zinc-blende CdTe in #216, Cl–vacancy complex (Cl_Te–V_Cd), charge -1; r2SCAN (remark: such values missed their lab check, which had only other elements); initial-state chemical shift of the Cd 3d binding energy with respect to the defect-free host, averaged over 3 atoms located 3.5 Å from the center of the defect: -0.06 eV; initial-state chemical shift of the Te 3d binding energy with respect to the defect-free host, averaged over 3 atoms located 3.5 Å from the center of the defect: -0.75 eV; initial-state chemical shift of the Cd 3d binding energy with respect to the defect-free host, averaged over 6 atoms located 4.8 Å from the center of the defect: -0.39 eV; initial-state chemical shift of the Te 3d binding energy with respect to the defect-free host, averaged over 3 atoms located 5.6 Å from the center of the defect: -0.10 eV; initial-state chemical shift of the Cd 3d binding energy with respect to the defect-free host, averaged over 3 atoms located 5.9 Å from the center of the defect: -0.42 eV
zinc-blende CSi, Cu incorporated on the Si sublattice (Cu_Si), net spin 2 μB at charge -1 and 1 μB at charge -2; r2SCAN (remark: the spin is unsure; this method missed its lab check); ε(−/2−) − Ev: 1.68 eV; Ec − ε(−/2−): 0.04 eV
rutile GeO2 in #136, Al–Ga complex (Al_Ge–Ga_Ge), charge -1, spin 1/2, about Cs symmetry, nucleus: Ge with 6 O at 1.83 to 1.95 Å, 1.95 Å from the atom with the most spin; DD-PBE0 on HSE06 geometries (remark: the isotropic part lacks core polarization); isotropic ⁷³Ge hyperfine constant: 8.37 MHz; ⁷³Ge dipolar hyperfine constant T (A∥ = a_iso + 2T): 0.30 MHz
ZnF2 (bulk) in P42/mnm, etch reaction ZnF2(s) + DME(g) → ZnF2(DME)(g) (DME = 1,2-dimethoxyethane); rev-vdW-DF2//r²SCAN+rVV10 (remark: only r2SCAN+rVV10 has a lab check's verdict); overall reaction energy per removed atom: 1.23 eV
reactant complex of the gas-phase reaction Ru(C2H5)Cp(CO)2 + Si(CH3)(OSiH3)3 → Ru(CH3)Cp(CO)2 + Si(OSiH3)3(CH2CH3), singlet; second reactant: a molecular model of a methyl; surface modeled: a low-k organosilicate; PW6B95-D3(BJ)//ωB97X-D3(BJ) (remark: not checked against measurements); ΔH_298 with respect to the isolated reactants: -24.9 kJ/mol
α-cristobalite SiO2 (101) with a trimethylsiloxy grafting density of 2.4 nm⁻² and a surface OH density of 2.4 nm⁻², Hf atom (in a molecule with no bond to the surface; bonded to 4 N) of intact adsorbed Hf(NEtMe)4, coverage 0.61 per nm²; r²SCAN+rVV10 (remark: one of several forms of this termination); shortest Hf–N bond length: 2.03 Å; longest Hf–N bond: 2.06 Å; height above the topmost non-hydrogen atom of the adsorbate-free surface: 2.3 Å
Sb_6 on Si(100)-(2×1) fully terminated by H at one H per dimer atom, lowest flat-lying form; r²SCAN+rVV10 (remark: the flat form isn't level); minimum Sb–Sb distance within the cluster: 2.66 Å; shortest distance to a surface H atom: 3.00 Å; qB(cluster): 0.09 e; net spin magnetisation of the cluster by Hirshfeld partitioning: 0.1 Bohr magnetons; adhesion energy relative to the free cluster frozen in its supported geometry (positive = bound): 0.72 eV
V_O + N near the interface of a-HfO2 on a-InGa3Zn2O8, 0.1 Å into the amorphous HfO2 from interface 2; HISS (remark: one site in one model; shallow levels aren't counted; the passivant doesn't stay bonded at the defect; the defect moves or rebonds away from this site; includes a wider rearrangement of the stack; a more oxidized form may be more stable; its depth differs with its charge); equilibrium charge state for EF = E_VBM of a-InGa3Zn2O8: 5 e
hydroxylated w-ZnO(10-10), 3.0 OH_t + 3.0 OH_b + 3.0 H2O per nm², surface O atom (bonded to H and Zn, and to Ga of the adsorbate; accepting an H bond from O; 0.1 Å above the adsorbate-free surface's top heavy atom) beside the adsorbed product of the step O-H* + GaMe3 → O-GaMe2* + CH4, coverage 0.75 per nm²; r²SCAN on r²SCAN+rVV10 geometries (remark: the product may have lower forms); Bader effective charge of oxygen in the ground state: -1.28 e; net Bader charge of the core-ionized oxygen atom, core-hole charge included: -0.99 e
amorphous InGaO_x (In/Ga = 2/1), In atom (with a share of the trapped electrons; neighbours O at 2.07, 2.19, 2.25 and 2.28 Å; nearest metal Ga at 2.68 Å; 1.69 Å from the defect) at an O vacancy (charge 0; the missing O was bonded to 2 In and 2 Ga; nearest metals In at 1.7 Å, Ga at 1.7 Å, In at 2.1 Å, Ga at 2.9 Å and Ga at 3.6 Å); r2SCAN (remark: a learned potential made the glass; includes a lasting rearrangement of the glass); excess s-electron population in the atomic sphere over that of the same atom in the absence of the defect: 0.11
a Si dangling bond (backed by two N and one O) with added S near the interface of Si4O5N2 on Si(001), 4.1 Å into the amorphous Si4O5N2 from interface 1; HISS (remark: one site in one model; the site was built around H, so may be tight; a lower structure may be missing; the passivant also bonds to other atoms; its rebonding leaves an atom further out short of a bond; not checked against measurements); E_bind of S (isolated-atom reference, positive = stable against loss of the atom), same charge +1 with and without the atom: 2.47 eV; energy gained on binding a free sulfur atom when the Fermi level lies at the valence band maximum of silicon: 2.47 eV
a 6-atom Co cluster on bare rutile TiO2(110), lowest form found, unreacted with the surface; HSE06+D3(BJ)//r²SCAN+rVV10 (remark: the same calculation in r2SCAN+rVV10 missed its lab check; an atom lies within the surface; includes the cost of raising sunken adatoms to the surface; another search's cluster is lower in this method; the program warned about an electronic state; depends on the slab's thickness); energy released per atom when isolated adatoms aggregate into the cluster (positive if exothermic): 0.37 eV
amorphous InZnO_x (In/Zn = 5/1), In atom (bonded to 6 O; 3.32 Å from the defect) at interstitial H (charge -1; as H on metal; nearest metals Zn at 1.7 Å, In at 2.0 Å, Zn at 2.5 Å, Zn at 3.2 Å and In at 3.3 Å); HSE06 on r²SCAN geometries (remark: such values missed their lab check, which had only other elements; a learned potential made the glass; usually not the lowest form at this charge); indium-115 quadrupolar coupling C_Q: 128 MHz
a shorted capacitor of polar (Pca21) Hf0.5Zr0.5O2 (001) between Mo(110) electrodes, 8 cation planes thick, ordered alloy, bcc Mo strained to fit the film, abrupt single-domain model, polarization counted from cubic fluorite, with Ru in place of the metal of the electrode's first plane at its top interface, polarized toward the top interface; TASK on r²SCAN+rVV10 geometries (remark: not checked against measurements; an electrode reconstructed); out-of-plane electric field Ez inside the film (negative if antiparallel to P): 5.3 MV/cm
Si2Zr in #63, bound Cl–vacancy pair, with the vacancy on the Si site,, the lowest of the inequivalent Si sites, Cl next to 10 Si and 4 Zr, including the vacancy's formation, Cl taken from HCl with release of H2, removed Si referred to the pure element; r²SCAN+rVV10 on rescaled r²SCAN geometries (remark: not checked against measurements); solution energy without ZPE correction: 1.93 eV; E_sol incl. r2SCAN ZPE: 1.91 eV
cubic O3Y2, Al–vacancy complex (Al_Y–V_O), charge +1, spin 1/2, on the Y site with 6 O at a mean 2.28 Å, about C1 symmetry, nucleus: O with 4 Y at 2.21 to 2.35 Å, 2.21 Å from the atom with the most spin; r²SCAN on HSE06 geometries (remark: in a test radical the isotropic part was over 25% off the all-electron value); isotropic ¹⁷O hyperfine constant A_iso: -21.0 MHz; electron–nuclear dipolar coupling constant T for ¹⁷O (A∥ = A_iso + 2T): -4.79 MHz
amorphous InZnO_x (In/Zn = 1/3), Zn atom (bonded to 4 O at 1.95 to 2.01 Å) (the higher in coupling of 2 such), defect-free, quenched sample 5; LAK on r²SCAN geometries (remark: such values missed their lab check; a learned potential made the glass); QCC C_Q for Zn-67: 18.0 MHz
amorphous In-Ga oxide (In:Ga = 1:5), Ga atom (neighbours O at 1.85, 1.87, 1.91, 1.97 and 2.09 Å; nearest metal Ga at 2.87 Å), defect-free, quenched sample 3; LAK ΔSCF on r²SCAN geometries (remark: not checked against measurements; a learned potential made the glass); core-electron binding energy shift ΔCEBE of Ga 2p from the Ga mean in the defect-free film: -0.08 eV
thermal ALD of NiAl on Al-terminated NiAl(100) from NiCp(NO), then Al(CH3)2Cl, then H2, doses: 10 Pa for 2 s then 100 Pa for 10 s then 100 Pa for 10 s, with 5 s purges; a mean-field microkinetic model on r²SCAN+rVV10//rev-vdW-DF2 (worse than guessing on published processes) (remark: this model missed its lab check; growth from the precursor alone may be false; the precursor already loosens a ligand as it lands; the model has no sink for the precursor's carbon, so any that stays limits growth; saturation is unsure, as dense layers rebuild the surface; the cycles deposit an excess of the co-reactant's metal, with solid AlN favoured; the co-reactant alone keeps depositing its own metal); net Al gain per ALD cycle at a substrate temperature of 300 °C: 14 atoms/nm²; net Ni gain per ALD cycle at a substrate temperature of 300 °C: 0.00 atoms/nm²; net Al gain per ALD cycle at a substrate temperature of 400 °C: 480 atoms/nm²; net Ni gain per ALD cycle at a substrate temperature of 400 °C: 0.011 atoms/nm²
Ti in #194, freestanding [10-10]-oriented nanowire, 0.42 nm in diameter,, 4 atoms per repeat; PBEsol on rescaled r²SCAN geometries (remark: this method missed its lab check on elements' work functions); work function: 3.29 eV
initially bare cubic TaN(100), then modified (N replaced by 3 Cl: 2.6 per nm²), recoil ejection of Cl from the surface, kick along the outward normal to the Cl atom, which has 1 Cl-Ta bond to the surface and is outermost, 0.77 nm² cell at 0 K; RPBE on r²SCAN geometries (remark: not checked against measurements; may be of another electronic state than r2SCAN's); neutral Cl removal energy at frozen geometry: 3.92 eV
Ta in #229, S in an interstitial position (S_i), under 1 bar each of H2S and H2, if no compound forms; r²SCAN+rVV10 on rescaled r²SCAN geometries (remark: not checked against measurements; beyond the dilute limit, so only a formal value); log₁₀ solubility of S (S/host atomic ratio) at 100 °C: 3.0; log₁₀ solubility of S (S/host atomic ratio) at 400 °C: 0.6; log₁₀ solubility of S (S/host atomic ratio) at 800 °C: -0.4
HfO4Si in #141, Cu incorporated on the Hf sublattice (Cu_Hf), charge -2, spin 1/2, about C2v symmetry, nucleus: O with 1 Si at 1.62 Å, 1 Cu at 2.06 Å and 1 Hf at 2.19 Å, 2.06 Å from the atom with the most spin, mean of 2 alike; HSE06; p-projected spin magnetization within the atom's PAW sphere: 0.030 electrons
gas-phase dissociative electron attachment e⁻ + PMe2(OtBu) → PMe(OtBu) + CH3⁻; CCSD(T)//ωB97X-D3(BJ) (remark: not checked against measurements); minimum energy thermochemically required for the reaction at 0 K: 2.98 eV